* PuO2 (space group Fm-3m), Li_i^0, 24-atom supercell: PBEsol+U total spin moment per cell 33 μB, largest single-site spin moment (m_max) 4.091 μB
* RbKAu2S2 (space group Amm2), As_S (6-fold site), substitution level 1/8: SOGGA (remark: doubtful: it relaxed to a cell whose proportions differ from the given one's by over 8%) total spin moment per cell 0.999 μB, largest single-site spin moment (m_max) 0.260 μB